Computed values

Calculations on Ta5GaB2 [I4/mcm] with r²SCAN yield a real part of the relative permittivity at 633 nm of 4.2 and an imaginary part of the relative permittivity at 633 nm of 20.
With r²SCAN, we obtain for La23Mg4Rh7 [P63mc] an electron occupation of the 5d subshell per lanthanum atom of 2.3, a lanthanum 5d band centre (filled states only, Fermi level at zero) of -1.41 eV, an electron occupation of the 4f subshell per lanthanum atom of 0.1, a lanthanum 4f band centre (filled states only, Fermi level at zero) of -1.51 eV, an electron occupation of the 4d subshell per rhodium atom of 8.3 and a rhodium 4d band centre (filled states only, Fermi level at zero) of -2.67 eV.